First-principles data

r²SCAN run on Mg3SSe2 (Immm, #71), (100)-oriented surface, d_slab = 9.5 Å finished: electron affinity χ = 3.48 eV
LDA run on LaCuS2 (P3m1, #156), (11-20)-oriented surface, d_slab = 12.1 Å finished: electron affinity χ = 2.75 eV
HISS run on Ag2SnTe3 (Cmc2_1, #36), (100)-oriented surface, d_slab = 13.5 Å finished: electron affinity χ = 4.14 eV
LDA run on CsRbAuP (Ama2, #40), (010)-oriented surface, d_slab = 19.0 Å finished: electron affinity χ = 0.81 eV